formula & symmetry & system & lab value & theory & remark & result \\
\hline
GeSb2STe3 & R3m, No. 160 & - & - & rev-vdW-DF2 & - & a-axis lattice constant 4.184 angstrom; lattice constant c 40.41 angstrom; ρ 5.945 g/cm3; mean nearest-neighbor separation 2.917 angstrom; average interlayer spacing 13.47 angstrom \\
ordered In0.25Ga0.75P & Cm, No. 8 & - & - & MS2 & doubtful: it includes the strain energy of another functional's geometry & E_form -0.3 eV/atom \\
Hf3ZrO8 & Pmm2 & N substituting for O (site 3 of 6), 3.12% N & - & DFT-PBEsol & - & cell spin magnetic moment 1 μB; largest local spin magnetic moment μ_spin 0.438 μB \\
CdI2-type anhydrous magnesium chloride & - & point defect Vac_Cl×, biaxially strained by +1% in the (0001) plane, supercell of 27 atoms, magnesium-rich & - & PBEsol+D3(BJ) & doubtful: it includes the strain energy of another functional's geometry & ΔE_f 1.8 eV \\
zinc blende mercury(II) telluride & - & (110) facet, film 11.5 angstroms in thickness & - & MS2 & doubtful: it includes the strain energy of another functional's geometry & surface formation energy 0.2 J/m2 \\
Sb2SSeI2 & Pmc21, No. 26 & - & - & PBE+D3(BJ) & - & E_form -0.5 eV/atom \\
SnSi5C6 & P3m1, No. 156 & - & - & DFT-PBEsol & - & E_form 0.0 eV/atom \\
ordered Hg0.5Zn0.5Se & P63mc, No. 186 & (10-10) facet, film 11.0 angstroms in thickness & - & DFT-PBE & - & mean nearest-neighbor separation 2.498 angstrom; slab thickness between the outermost nuclei 10.65 angstrom; separation of the closest pair of atoms 2.335 angstrom \\
nickel monosilicide & - & (010)-oriented film, thickness ≈ 8 Å, Co substituted for the outermost Ni & - & DFT-PBEsol & - & work function 5.0 eV \\
NiCoSi4 & Imma, No. 74 & - & - & DFT-PBEsol & - & density of states N(E) averaged over approximately E_F ± 0.4 eV 0.202 states/eV per atom \\
PtPdSi2 & P21/m & (010) surface, 3.6 Å film & - & DFT-PBEsol & - & density of states N(E) averaged over approximately E_F ± 0.2 eV 0.634 states/eV per atom \\
Cd4Hg2SeSTe4 & C2 & - & - & rSCAN & doubtful: it includes the strain energy of another functional's geometry & E_form -0.5 eV/atom \\
Pb4Pd & Ccce, No. 68 & - & - & DFT-PBEsol & - & a-axis lattice constant 6.705 angstrom; b lattice parameter 12.18 angstrom; lattice constant c 6.563 angstrom; ρ 11.59 g/cm3; mean nearest-neighbor separation 2.860 angstrom; separation of the closest pair of atoms 2.860 angstrom \\
Al & Fm-3m & - & a = 4.05 Å (fcc, 298 K, X-ray diffraction), density = 2.7 g/cm³ (cubic, 293 K) & DFT (r2SCAN) & - & a-axis lattice constant 3.994 angstrom; ρ 2.813 g/cm3; mean nearest-neighbor separation 2.824 angstrom; separation of the closest pair of atoms 2.824 angstrom \\
TiZrN & Cmmm, No. 65 & (100) facet, film 3.5 angstroms in thickness & - & DFT-PBEsol & - & surface formation energy 2.2 J/m2 \\
Al6CuNi2Pt & P3m1, No. 156 & point defect Sn_Al (next to 6 Ni), 1/18 substitution & - & DFT (LDA) & - & density of states N(E) averaged over approximately E_F ± 0.4 eV 0.216 states/eV per atom \\